DFT results

With GLLB-SC, we obtain for Al3P2Sb (No. 119) a computed Eg^dir of 2.098 eV.
Calculations on AgBO2 (Cc) with DFT (PBEsol) yield a static dielectric constant κ of 5.7.
Calculations on Y4In3GaSe2 (No. 6) with PET-OMat-S (machine-learned potential) yield an average volume per atom of 25.4 Å³ per atom.
With r2SCAN meta-GGA, we obtain for Sn4Ge7Si (No. 156) (ε_biax = -2% in the (0001) plane) a strain component in the direction normal to (0001) of 0.882 %.
With TASK, we obtain for Ga3B4As7 (No. 160) a hole effective mass (harmonic mean over directions) of 0.209 m_0.
Calculations on ZrAu2Zn (No. 225) with optB88-vdW yield a density of states within about 0.2 eV of the Fermi energy of 0.424 states/eV per atom and a Fermi-surface average of vF of 6.586 10⁵ m/s.
Calculations on Ba2SrO3 (P-3m1) with DFT (PBEsol) yield a Debye temperature derived from elastic moduli of 334.1 K.
Calculations on NbRu2In (No. 225) with PBEsol+DMFT yield a largest long-lived d-shell local moment in the paramagnetic state of 0.080 μ_B and a largest instantaneous d-shell moment m_inst of 1.651 μ_B.